PBEsol gives rhombohedral TiZnSc2O6 (R-3) (remark: without LO-TO splitting) a highest phonon wavenumber at q = 0 (without LO–TO splitting) of 699 cm^-1.

r2SCAN predicts that Pd6In3Ti2Ga (Cmmm) (remark: without LO-TO splitting) has a highest phonon wavenumber at q = 0 (without LO–TO splitting) of 263 cm^-1.